DFT results

W(110)/a-Al₂O₃/W(110) stack with 6.2 extra O atoms per nm², W atom (bonded to 2 O at 2.06 to 2.14 Å, 1 N at 2.13 Å and 6 W at 2.69 to 3.24 Å; bonded to the added N; in the electrode's outer plane) at N on O's site (1.2 Å outside the electrode's outer plane) in a stack by PBEsol ΔSCF on r2SCAN geometries (remark: atoms' shifts narrowly missed their lab check; one small model of the interface; the stack has a lower, rebuilt form) => W 4f CLS vs. the same atom with the defect absent -0.09 eV, W 4f core-level shift in the initial-state approximation, with respect to the same atom in the absence of the defect -0.11 eV, screening part of the defect-induced W 4f core-level shift (same atom, with vs. without the defect) 0.02 eV